compound & symmetry & system & theory & remark & result \\
\hline
α-quartz SiO₂ & - & Sn on the Si site next to Ge on the Si site, charge -1, spin 1/2, about C1 symmetry, nucleus: O with 1 Si at 1.59 Å and 1 Sn at 2.02 Å, 2.02 Å from the atom with the most spin & r2SCAN on HSE06 geometries & a lower, rearranged state exists; the sign means little, as η is near 1 & ¹⁷O NQCC 3.58 MHz \\
tetragonal rutile SnO₂ & - & W on the Sn site, charge +1, spin 1/2, about D2h symmetry, nucleus: O with 1 W at 1.99 Å and 2 Sn at 2.10 to 2.11 Å, 1.99 Å from the atom with the most spin, mean of 4 alike & r2SCAN on HSE06 geometries & sensitive to the k-mesh & ¹⁷O NQCC 3.75 MHz; ∫(ρ↑ − ρ↓) dV over the atom's Voronoi cell 0.033 electrons \\
ZrSiO4 & I41/amd & vacancy of Si, charge 0, spin 1, about C1 symmetry, nucleus: O with 1 Si at 1.63 Å and 2 Zr at 2.16 to 2.24 Å, 3.32 Å from the atom with the most spin & r2SCAN on HSE06 geometries & a lower, rearranged state exists; the state is in doubt & ¹⁷O NQCC -2.37 MHz; ∫(ρ↑ − ρ↓) dV over the atom's Voronoi cell 0.017 electrons \\
rutile GeO2 & P42/mnm & Ni on Ge's site, charge -2, spin 1, about D2h symmetry, nucleus: O with 2 Ge at 1.81 Å and 1 Ni at 1.99 Å, 1.99 Å from the atom with the most spin, mean of 4 alike & DD-PBE0 on HSE06 geometries & the sign means little, as η is near 1 & ¹⁷O NQCC -7.21 MHz \\
monoclinic ZrO2 & P21/c & C on O's site next to Nb on Zr's site, charge -2, spin 1/2, on the O site with 4 Zr at a mean 2.21 Å, about C1 symmetry, nucleus: O with 2 Zr at 2.05 to 2.12 Å and 1 Nb at 2.10 Å, 2.1 Å from the atom with the most spin & r2SCAN on HSE06 geometries & - & ¹⁷O NQCC -1.43 MHz; ∫(ρ↑ − ρ↓) dV over the atom's Voronoi cell 0.032 electrons \\
wurtzite AlN & P63mc & O on N's site next to O on N's site, charge -1, spin 1/2, about C1 symmetry, nucleus: O with 3 Al at 1.79 to 1.85 Å, part of the defect, 3.8 Å from the atom with the most spin & r2SCAN on HSE06 geometries & this charge is never the stable one & ¹⁷O NQCC 2.93 MHz; ∫(ρ↑ − ρ↓) dV over the atom's Voronoi cell 0.002 electrons \\
theta-Al₂O₃ & - & Mg on the Al site next to Mg on the Al site, charge 0, spin 1, on the Al site with 6 O at a mean 1.93 Å and the Al site with 6 O at a mean 1.93 Å, about Ci symmetry, nucleus: O with 2 Al at 1.71 to 1.73 Å and 1 Mg at 1.96 Å, 2.85 Å from the atom with the most spin, mean of 2 alike & r2SCAN on HSE06 geometries & - & ¹⁷O NQCC 2.37 MHz; ∫(ρ↑ − ρ↓) dV over the atom's Voronoi cell 0.050 electrons \\
ordered Hf₀.₅Zr₀.₅O₂ & Pc & Ti on the Hf site next to Al on the Hf site, polar orthorhombic phase, Hf and Zr in alternate (001) planes, charge 0, spin 1/2, about C1 symmetry, nucleus: O with 1 Al at 1.87 Å, 1 Zr at 2.25 Å and 1 Ti at 2.71 Å, with the most spin & r2SCAN on HSE06 geometries & a lower, rearranged state exists & ¹⁷O NQCC -11.0 MHz; ∫(ρ↑ − ρ↓) dV over the atom's Voronoi cell 0.688 electrons \\